Simulation summary

formula  symmetry  case  functional  result
Sn9Si3O16  C222  -  GGA-PBE  theoretical widest gap near the Fermi level 1.217 eV; theoretical gap between filled and empty levels 1.217 eV
Al<sub>2</sub>PAs  P-4m2  germanium at the arsenic position, 1 out of 8  GGA-PBEsol  theoretical widest gap near the Fermi level 0.844 eV; theoretical gap between filled and empty levels 0.000 eV
Nb<sub>2</sub>GeSe  Imm2  -  PET-MAD-S 1.6 (machine-learned potential)  formation energy -0.61 eV/atom
Nb2CN  Imm2  (100) surface, 4.5 Å film  r²SCAN  work function 3.94 eV